Computed values

formula, system, theory, remark, result
PbCl⁺ formation from gas-phase PbOCl (e⁻ + PbOCl → PbCl⁺ + O + 2e⁻), -, PBE0-D3(BJ)//ωB97X-D3(BJ), not checked against measurements, thermochemical reaction threshold ΔE(0 K) 10.07 eV
clean (110) facet of W, "reaction Mo(cht)(CO)3 → Mo(cht)(CO)2* + CO* (Mo(cht)(CO)3 = tricarbonyl(cycloheptatriene)molybdenum) at a full inhibitor layer of trimethoxy(propyl)silane (bound by Si(nPr)(OMe)3 → SiC5H13O2* + CH2O* + ½ H2; 2.0 per nm²), simulation cell cross-section 1.48 nm²", r2SCAN+rVV10, "not checked against measurements; from a constrained structure, not a true saddle; the inhibitors move aside, over an unknown barrier", "transition-state energy referenced to the reactants at infinite separation 0.24 eV; activation energy from the adsorbed state 1.12 eV; shift of the transition-state energy by the inhibitor, inhibited less uninhibited surface, each at its best site 6.31 eV"